Calculated properties

Compound & Case & Method & Remark & IR intensity per cell from the dynamic dipole normal to the surface [km/mol] \\
\hline
β-Si3N4(0001) with 6.0 NH2 and 6.0 NH per nm² & band of the N-H stretch of NH bonded to two Si (one mode per cell) at the reacting site after the step N-H* + HfI4 → N-HfI3* + HI, 1.5 nm² cell & r2SCAN+rVV10 & not checked against measurements; the product may have lower forms & 4.1 \\